First-principles data

Calculations on a (010)-oriented monoclinic NaAlAsO4F surface (space group C2/c) (t_film = 8.5 Å) with PBEsol yield a specific surface energy of 2.26 J/m².
Calculations on a (110)-oriented tetragonal intermetallic Ta5Mn4Fe surface (space group P4/mmm) (t_film = 8.6 Å) with PET-OMat-S (machine-learned potential) yield a specific surface energy of 2.63 J/m².
With PET-OMat-S (machine-learned potential), we obtain for a (11-20)-oriented hexagonal Sc4GaC2Bi surface (space group P-6m2) (t_film = 6.7 Å) a specific surface energy of 1.08 J/m².
Calculations on the (10-10) facet of hexagonal calcium gold antimonide (CaAuSb) (space group P63mc) (t_film = 12.1 Å) with r2SCAN yield a specific surface energy of 0.82 J/m².